compound; symmetry; system; method; remark; calculated electronic band gap [eV]
GaSbS2; P2/c; -; LDA; -; 0.00
V5Fe; P4/mmm; on the lattice of Ta5Fe; MS2; doubtful; 0.00
Tl2PdF6; Fm-3m; -1.5% uniaxial strain along [110]; HSE03; -; 2.69
ZnMg2N2; I4/mmm; at 8 GPa; AK13; -; 0.75
NiPtSn2; P-3m1; on the lattice of NiPtBi2; HSEsol; -; 0.00
InScSe2; P63/mmc; -; evGW@r²SCAN; -; 0.62
Al2Ni; I4/mcm; -; WC; -; 0.00
RuSrP; P4/nmm; -2.4% biaxial strain in the (001) plane; HSE06; -; 0.00
SnCaF6; P312; at 16 GPa; HSE06; -; 8.23
Rh3W; P63/mmc; -; r²SCAN+rVV10; -; 0.00
Ga6N2P2SbAs; P1; -; r²SCAN+SOC; -; 0.00
Sr2AsI; R-3m; +3% uniaxial strain along [1-100], other dimensions held; GLLB-SC; -; 3.31